Calculated properties

Crystal  System  Method  Remark  Result
CHCHCCHCHCHO/Rh(100)  -  rev-vdW-DF2  this method missed its lab check  ΔE_form with CH4, H2O and H2 gases as the energy reference 4.91 eV
SiHCl2 adsorbed on Co/Si-terminated CoSi(100) precovered with 1.3 iPr-amd per nm²  1.56 nm² cell, iPr-amd: N,N'-diisopropylacetamidinate  r²SCAN+rVV10//rev-vdW-DF2  the same calculation in rev-vdW-DF2 missed its lab check on clean surfaces; the slab's lower magnetic state isn't used  ΔE_form with HCl, SiH4 and H2 gases as the energy reference -3.67 eV
CH2OH/Ir(211) with 1.6 EtCp nm⁻² preadsorbed  slab area 1.82 × 10⁻¹⁴ cm² per cell  r²SCAN+rVV10//rev-vdW-DF2  the same calculation in rev-vdW-DF2 missed its lab check on clean surfaces  ΔE_form with CH4, H2O and H2 gases as the energy reference 0.39 eV
P replacing Si near the interface of Si4O5N2 on Si(001)  1.6 Å into the amorphous Si4O5N2 from interface 2, at a site bonded to 1 N + 3 O, Fermi level at the VBM of Si, against black P and Si  HSE06  one site in one model; not checked against measurements  formation energy of the defect with charge q = +1 2.22 eV